DFT-HSE06 gives an O vacancy with added 2 H near the interface of Al2O3 on As-terminated In0.5Ga0.5As(001) (1.0 Å into the amorphous Al2O3 from interface 1, the upper As-terminated (001) face of In0.5Ga0.5As against Al2O3) (remark: one site in one model; includes a wider rearrangement of the stack; not checked against measurements) a binding energy (positive if bound) relative to 2 separate atoms of interstitial H 5.0 Å into the amorphous Al2O3 (Fermi level at the VBM of In0.5Ga0.5As) of 0.93 eV, a binding energy (positive if bound) relative to 2 separate atoms of interstitial H 5.0 Å into the amorphous Al2O3 (Fermi level at mid-gap of In0.5Ga0.5As) of 0.41 eV and a binding energy (positive if bound) relative to 2 separate atoms of interstitial H 5.0 Å into the amorphous Al2O3 (Fermi level at the CBM of In0.5Ga0.5As) of -0.11 eV.